DFT results

O1-nickel dioxide ((0001) plane strained biaxially by -0.5%) was studied in PBE+D3(BJ), where its calculated minimum vertical band gap equals 1.041 eV.

Within GW (G₀W₀@PBE), cubic perovskite rubidium zinc fluoride (under biaxial strain of +1.5% in the (111) plane, other dimensions fixed) is found to have a calculated minimum vertical band gap of 7.639 eV.

BaSr2Ti3O9 (P-3m1, no. 164) ((11-20) plane strained biaxially by -1%) was studied in DFT-PBEsol, where its strain perpendicular to the (11-20) plane equals 0.632 %.

Within DFT-PBE, ordered Sc0.5Al0.5N (Pna21, no. 33) (P = 9 GPa) is found to have a density of 3.632 g/cm3, an average nearest-neighbour interatomic distance of 1.917 Å and a minimum distance from Al to any other atom of 1.857 Å.